tetragonal scandium lithium silver selenide Sc4LiAg3Se8 [I-4, no. 82] by DFT (r2SCAN) => hole mass (harmonic mean over directions) 0.575 m_e, energy of mixing from ScAgSe2 and ScLiSe2 in the P-421m structure 0.071 meV/atom
monoclinic VTeI [P2_1/m, no. 11] by PBEsol+SOC (remark: doubtful) => hole mass (harmonic mean over directions) 2.644 m_e
orthorhombic hafnium tin oxide HfSnO4 [Pnc2, no. 30] by OFR2 (remark: doubtful) => hole mass (harmonic mean over directions) 2.297 m_e
monoclinic In4Se3S [Pm, no. 6] by r2SCAN+D3(BJ) => hole mass (harmonic mean over directions) 0.253 m_e
orthorhombic Ca2MgAsSb [Cmc2_1, no. 36] by DFT (r2SCAN) => hole mass (harmonic mean over directions) 0.686 m_e
BaCa3Se4 [P4/mmm] by DFT (r2SCAN) => hole mass (harmonic mean over directions) 0.451 m_e
SnGe3S4Se4 [P222] by r2SCAN+D3(BJ) => hole mass (harmonic mean over directions) 2.842 m_e, energy of mixing from SnSSe and GeSSe in the Pccm structure 8.767 meV/atom
orthorhombic potassium lithium antimonide KLi2Sb [Pmmn, no. 59] by TASK => hole mass (harmonic mean over directions) 0.490 m_e